{"compound": "CsBiRe2O8", "space_group": "No. 164", "system": "(0001) biaxial strain, ε∥ = +3%, ε⊥ = 0", "method": "r2SCAN meta-GGA", "density of states within about 0.4 eV of the Fermi energy [states/eV per atom]": 0.515, "E_strained − E_unstrained [meV per atom]": 6.683, "mean in-plane stress σ∥ (positive = tensile) [GPa]": 1.799}
{"compound": "NiO", "space_group": "No. 123", "system": "in the SnO lattice", "method": "rev-vdW-DF2", "density of states within about 0.4 eV of the Fermi energy [states/eV per atom]": 0.893, "spin polarization near EF [%]": -44.79, "largest atomic spin magnetic moment [μ_B]": 0.912, "lab value": "unstrained NiO (Fm-3m): ordered moment 1.81 μB (for Ni, neutron diffraction)"}
{"compound": "HfMoCN", "space_group": "P-6", "system": "at 4 GPa", "method": "PW91", "density of states within about 0.4 eV of the Fermi energy [states/eV per atom]": 0.315}
{"compound": "Ge5C7", "space_group": "Cm", "system": "at 2 GPa", "method": "r2SCAN meta-GGA", "density of states within about 0.4 eV of the Fermi energy [states/eV per atom]": 0.139}